{"compound": "beta-gallium sesquioxide", "system": "iron-on-gallium substitution, charge 0, spin 5/2, on the Ga site with 6 O at a mean 2.00 Å, about Cs symmetry, nucleus: Fe with 6 O at 1.96 to 2.12 Å, part of the defect and with the most spin", "method": "HSE", "remark": "transition-metal guests' couplings missed their lab check; the orbital term is left out, and may be large", "isotropic ⁵⁷Fe hyperfine coupling a [MHz]": -20.8, "axial ⁵⁷Fe hyperfine coupling b (A∥ = a + 2b) [MHz]": 0.08}
{"compound": "rutile SnO2", "space_group": "P42/mnm", "system": "Fe on Sn's site, charge -1, spin 5/2, about D2h symmetry, nucleus: Fe with 6 O at 2.04 to 2.05 Å, part of the defect and with the most spin", "method": "r2SCAN on HSE06 geometries", "remark": "transition-metal guests' couplings missed their lab check; the orbital term is left out, and may be large", "isotropic ⁵⁷Fe hyperfine coupling a [MHz]": -16.9, "axial ⁵⁷Fe hyperfine coupling b (A∥ = a + 2b) [MHz]": -0.11}
{"compound": "bixbyite diindium trioxide", "system": "iron-on-indium substitution, charge +1, spin 2, on the In site with 6 O at a mean 2.19 Å, about C2 symmetry, nucleus: Fe with 6 O at 1.87 to 2.15 Å, part of the defect and with the most spin", "method": "PBEsol on HSE06 geometries", "remark": "transition-metal guests' couplings missed their lab check; the orbital term is left out, and may be large", "isotropic ⁵⁷Fe hyperfine coupling a [MHz]": -11.8, "axial ⁵⁷Fe hyperfine coupling b (A∥ = a + 2b) [MHz]": 3.22}
{"compound": "beta-trisilicon tetranitride", "space_group": "#176", "system": "iron-on-silicon substitution, charge 0, spin 2, about Cs symmetry, nucleus: Fe with 4 N at 1.81 to 1.86 Å, part of the defect and with the most spin", "method": "DD-PBE0 on HSE06 geometries", "remark": "transition-metal guests' couplings missed their lab check; the ground state is unsure; the orbital term is left out, and may be large", "isotropic ⁵⁷Fe hyperfine coupling a [MHz]": -14.2, "axial ⁵⁷Fe hyperfine coupling b (A∥ = a + 2b) [MHz]": -3.62}
{"compound": "wurtzite gallium mononitride", "system": "nitrogen vacancy defect neighboring an iron-on-gallium substitution, charge 0, spin 2, about Cs symmetry, nucleus: Fe with 3 N at 1.99 to 2.03 Å, part of the defect and with the most spin", "method": "PBEsol on HSE06 geometries", "remark": "transition-metal guests' couplings missed their lab check; the orbital term is left out, and may be large", "isotropic ⁵⁷Fe hyperfine coupling a [MHz]": -7.88, "axial ⁵⁷Fe hyperfine coupling b (A∥ = a + 2b) [MHz]": 4.56}
{"compound": "alpha-aluminum(III) oxide", "system": "iron-on-aluminum substitution, charge 0, spin 5/2, about C3 symmetry, nucleus: Fe with 6 O at 1.92 to 2.07 Å, part of the defect and with the most spin", "method": "r2SCAN on HSE06 geometries", "remark": "transition-metal guests' couplings missed their lab check; the orbital term is left out, and may be large", "isotropic ⁵⁷Fe hyperfine coupling a [MHz]": -16.3, "axial ⁵⁷Fe hyperfine coupling b (A∥ = a + 2b) [MHz]": -0.12}